DFT results

Crystal & Space group & Method & Result \\
\hline
monoclinic Y4PtPSe2 & #10 & r2SCAN & free-carrier plasma frequency 2.70 eV; rms band velocity at the Fermi level 3.27 ×10⁵ m/s; bulk resistivity × electron mean free path 23.4 ×10⁻¹⁶ Ω m²; minimum plasma energy ħω_p 2.24 eV; maximum Drude plasma frequency 2.94 eV; ρλ product along the best axis 19.4 ×10⁻¹⁶ Ω m² \\
SrSb & P-62m & r²SCAN+rVV10 & free-carrier plasma frequency 0.27 eV; rms band velocity at the Fermi level 2.53 ×10⁵ m/s; minimum plasma energy ħω_p 0.13 eV; maximum Drude plasma frequency 0.43 eV; ρλ product along the best axis 916 ×10⁻¹⁶ Ω m² \\
orthorhombic CaPd2Al5 & #71 & r2SCAN & free-carrier plasma frequency 5.24 eV; rms band velocity at the Fermi level 8.11 ×10⁵ m/s; bulk resistivity × electron mean free path 15.4 ×10⁻¹⁶ Ω m²; minimum plasma energy ħω_p 4.84 eV; maximum Drude plasma frequency 5.73 eV; ρλ product along the best axis 13.2 ×10⁻¹⁶ Ω m² \\
cubic Zr3TaC4 & #221 & r2SCAN & free-carrier plasma frequency 5.03 eV; rms band velocity at the Fermi level 7.88 ×10⁵ m/s; bulk resistivity × electron mean free path 15.4 ×10⁻¹⁶ Ω m² \\